VMoF6 (R-3) / DFT-PBEsol / a: 5.132 angstrom / c-axis length: 13.92 angstrom / crystal density: 4.094 g/cm^3 / average nearest-neighbor distance ⟨d_NN⟩: 1.968 angstrom
Cu2MgSiSe4 (Pmn21), +4.5% equibiaxial strain in (010), other strain components zero / DFT-PBEsol / conduction-band effective mass: 0.09 mₑ
Co2Pt2Ni3Al7 (P4/mmm) / MACE-MPA-0 (machine-learned potential) / frequency of the lowest Γ-point optical mode (negative values denote imaginary frequencies): 44.74 cm^-1
Al5P2As2Sb (R3m), constrained to the Ga5P2As2Sb lattice / rSCAN / calculated bandgap: 0.5 eV
AuNb8 (I4/mmm), ε_biax = +2% in the (001) plane / optB88-vdW / D(E) averaged from about 0.2 eV below to about 0.2 eV above E_F: 0.911 states/eV per atom
InAuSTe (R3m) / DFT-r2SCAN / crystal density: 6.643 g/cm^3 / a: 4.434 angstrom / Au-site bond length averaged over the 4 nearest neighbours: 2.675 angstrom
Sr2Ra2SiGe (P-4m2) / PET-MAD-S 1.6 (machine-learned potential) / bulk elastic modulus: 29 GPa
GaAg8 (I4/mmm) / DFT-r2SCAN (remark: doubtful) / D(E) averaged from about 0.2 eV below to about 0.2 eV above E_F: 0.288 states/eV per atom